a film of In3Ni on a-Al2O3 was studied in r2SCAN (remark: a learned potential made the glass), where its vacuum work function of the separated metal slab equals 4.076 eV and its unrelaxed work of adhesion equals 0.422 J/m². a film of β-Mo2N(001) on orthorhombic OsAs2(101) was studied in r2SCAN+rVV10 with HSE06 band edges (remark: this method failed a lab check: a barrier's change between two metals on one substrate), where its Schottky barrier to the conduction band equals 0.74 eV and its Schottky barrier to the valence band equals 0.52 eV.